Computed values

Formula  Symmetry  Method  Remark  net magnetic moment μ [μB/atom]
cubic Ba₂OsAlO₆  Fm3̄m  DFT-LDA  not the ground state  0.2